First-principles data

Pt2YCa [P4/mmm]
functional: rSCAN
remark: doubtful: it includes the strain energy of another functional's geometry
formation enthalpy: -1.15 eV atom⁻¹

HfCo2Si2 [I4/mmm], under biaxial strain of +1% in the (110) plane
functional: HSE06 hybrid DFT
lowest optical phonon frequency at Γ (imaginary shown as negative): 132.4 1/cm

C3IN [P21/m]
functional: HSE06+D3
calculated bandgap energy: 4.36 eV

BAl2P2As [P3m1]
functional: GGA-PBEsol
hole effective mass (harmonic mean over directions): 0.304 m0
modulus of rigidity (Hill average): 51.18 GPa
Hill Young's modulus EH: 129.6 GPa
elastic stiffness coefficient c11: 153.3 GPa
elastic stiffness coefficient c12: 52.67 GPa